1. amorphous In-Ga-Zn-O (In:Ga:Zn = 1:3:6), Zn atom (bonded to 4 O; to 3 O without the defect; 3.68 Å from the defect) at interstitial H (charge +1; as a hydroxyl; nearest metals Ga at 2.4 Å, Zn at 2.4 Å, Zn at 2.6 Å, Ga at 3.2 Å and Zn at 3.4 Å): DFT-r2SCAN (remark: not checked against measurements; a learned potential made the glass; without the cell's charged background, about 0.2 eV higher per unit of positive charge; with the core hole its sign may differ) initial-state Zn 1s binding energy relative to the average for zinc in the defect-free film -0.04 eV, initial-state Zn 1s core-level binding energy shift relative to the same atom in the defect-free structure -0.29 eV
2. single gas-phase pair of neutral Be and Cu atoms, state: lowest found, ratio: interaction energy / unscreened nuclear repulsion energy: scalar-relativistic r2SCAN (remark: not checked against measurements) Coulomb screening function at an internuclear distance of 0.35 Å 0.137, Coulomb screening function at an internuclear distance of 0.4 Å 0.112, Coulomb screening function at an internuclear distance of 0.45 Å 0.0927, Coulomb screening function at an internuclear distance of 0.5 Å 0.0768, Coulomb screening function at an internuclear distance of 0.6 Å 0.0518, Coulomb screening function at an internuclear distance of 0.7 Å 0.0343
3. amorphous InGaZnO4, Ga atom (bonded to 4 O; to 5 O without the defect; 2.29 Å from the defect) at an O vacancy (charge +2; the missing O was bonded to 1 In, 1 Ga and 1 Zn; nearest metals In at 2.1 Å, Ga at 2.3 Å, Zn at 2.4 Å, In at 3.0 Å and In at 3.4 Å): DFT-r2SCAN (remark: such values missed their lab check; a learned potential made the glass) C_Q (e²qQ/h) of ⁷¹Ga 26.8 MHz, EFG asymmetry parameter η 0.45
4. β-Si3N4(0001) with 6.0 NH2 and 6.0 NH per nm², band of the symmetric N-H stretch of hydrogen-bonded NH2 bonded to two Si (one mode per cell) at the reacting site after the step N-MoCl4* + NH3 → N-MoCl3(NH2)* + HCl (earlier: MoCl5 binds at N-H and loses Cl as HCl; one surface proton had also moved), 1.5 nm² cell: DFT-PBEsol (remark: not checked against measurements; the product may have lower forms) out-of-plane IR intensity per cell 260 km/mol